Calculated properties

Formula  System  Functional  Result
the transition state of the gas-phase silylation NbCl5 + Si2Cl6 → Nb(SiCl3)Cl4 + SiCl4  singlet path  ωB97X-D3(BJ)  Nb-Cl distance (breaking bond) 2.70 Å; Nb-Cl Mayer bond order (breaking bond) 0.45; Si-Si distance (breaking bond) 2.67 Å; Si-Si Mayer bond order (breaking bond) 0.56; Nb-Si distance (forming bond) 3.27 Å; Nb-Si Mayer bond order (forming bond) 0.20
NbHCl4 + SiH4 → NbH2Cl3 + SiH3Cl (gas-phase ligand exchange)  -  ωB97X-D3(BJ)  Nb-Cl distance (reacting bond in the first reactant) 2.25 Å; Nb-Cl Mayer bond order (reacting bond in the first reactant) 1.14; Hirshfeld charge on the Nb in the first reactant 0.70 e; Si-H distance (reacting bond in the second reactant) 1.48 Å; Si-H Mayer bond order (reacting bond in the second reactant) 0.96; Hirshfeld charge on the Si in the second reactant 0.29 e